Computed values

HISS gives WMoIrCo in Pmmm ((001) in-plane biaxial strain of +2.4%, no out-of-plane cell relaxation) (remark: without LO-TO splitting) a maximum zone-center phonon frequency (no LO-TO splitting) of 222 cm^-1.

MACE-MPA-0 (machine-learned potential) predicts that AgNO₃ in R3̄c has an E_form of -0.45 eV atom⁻¹. Measurements on AgNO3 (Pbca) find a formation enthalpy of -124.4 kJ/mol (298 K).

DD-RSH-CAM gives LuWN3 in P21/m a calculated minimum vertical band gap of 2.416 eV.

PET-OMAD-S (machine-learned potential) gives NaSbSe₂ in R3m an E_form of -0.60 eV atom⁻¹.

DFT-LDA predicts that CuHg₂AlSe₄ in I4̄2m (remark: doubtful: it includes the strain energy of another functional's geometry) has an E_form of -0.40 eV atom⁻¹.

HSE predicts that SrLuCo₄Ge₄ in Cmmm has a polycrystalline longitudinal sound velocity of 5.311 km s⁻¹, a speed of sound (shear waves, polycrystal) of 3.183 km s⁻¹ and a Debye temperature (elastic) of 416.9 K.

GGA-PBEsol gives PbCd₃Se₃Te in Pmm2 ((010) in-plane biaxial strain of +3%, no out-of-plane cell relaxation) an ε(0) of 12.3.

r²SCAN gives Zn₂ScGa₃O₈ in R3̄m a cell volume per atom of 10.7 Å³ per atom.